| Crystal | Symmetry | Functional | n-type Fermi surface complexity factor Nv*K* from HSE06 | Smallest principal electron effective mass (HSE06) [m₀] | Maximum eigenvalue of the electron effective mass tensor at the HSE06 level [m₀] | min[E_CB2(k) − E_CB1(k)] for k near the CBM (HSE06) [eV] | Assured n-type complexity factor calculated with the HSE06 hybrid functional | Assured electron density-of-states effective mass (HSE06) [m₀] |
|---|---|---|---|---|---|---|---|---|
| rhombohedral GaSiS | R-3m, No. 166 | HSE06 | 1 | 0.21 | 0.28 | 0.47 | 0.9 | 0.22 |
| rhombohedral ScInS2 | R-3m, No. 166 | HSE06 | 3.2 | 0.65 | 0.71 | 0.55 | 3.2 | 1.50 |